Simulation summary

At the optB88-vdW//rev-vdW-DF2 level, Rh(acac)3 on Rh(111) with 10.2 preadsorbed Si atoms per nm² (1.57 nm² cell, acac: acetylacetonate) (remark: the same calculation in rev-vdW-DF2 missed its lab check on clean surfaces) shows an adsorption energy, with more negative values meaning stronger binding of -2.14 eV and a coverage-induced change in adsorption energy from the clean surface (positive if weaker) of 0.38 eV. At the vdW-DF2 level, BMe3 adsorbed on Ru(0001), with a full layer of H in fcc hollows (coverage 0.99 per nm², intact) (remark: not checked against measurements) shows an E_ad (negative values indicate attraction to the surface) of -0.36 eV. According to rev-vdW-DF2, SiH₃ on a (2×2)-O overlayer at fcc hollows on Ir(111), θ_O = 1/4 ML (coverage 0.98 per nm², intact) (remark: not checked against measurements; at best metastable, as a reacted form is lower in r2SCAN+rVV10) has an E_ad (negative values indicate attraction to the surface) of -2.75 eV. At the ωB97M-V//r²SCAN+rVV10 level, NH(ads) on a-HfO₂, OH site density 6.7 /nm² (coverage 0.84 per nm², intact) (remark: not checked against measurements; one small patch, and a learned potential made the glass; a bond of the surface opens) shows an E_ad (negative values indicate attraction to the surface) of -2.15 eV. At the rev-vdW-DF2//r²SCAN+rVV10 level, SiHCl3 adsorbed on 4H-SiC(0001), with one OH on each top Si atom (coverage 1.02 per nm², intact) (remark: not checked against measurements; an idealized termination) shows an E_ad (negative values indicate attraction to the surface) of -0.31 eV. At the r²SCAN+rVV10 level, CoCp2 adsorbed on amorphous SiO2 with 4.1 Si-CH3 per nm² (coverage 0.69 per nm², intact) (remark: not checked against measurements; one small patch, and a learned potential made the glass) shows an E_ad (negative values indicate attraction to the surface) of -0.51 eV. At the optB88-vdW//rev-vdW-DF2 level, CH₂CCH₂ adsorbate on the silicon-terminated (112) face of tetragonal-phase WSi₂ (remark: the same calculation in rev-vdW-DF2 missed its lab check) shows an adsorption energy, with more negative values meaning stronger binding of -1.95 eV and a formation energy referenced to gas-phase CH₄ and H₂ of 2.69 eV. According to rev-vdW-DF2, the TiI₄/TiN(100) adsorption system with a bare substrate (coverage 0.86 per nm², intact) (remark: the same calculation in r2SCAN+rVV10 missed its lab check; the program warned about an electronic state) has an E_ad (negative values indicate attraction to the surface) of -3.87 eV.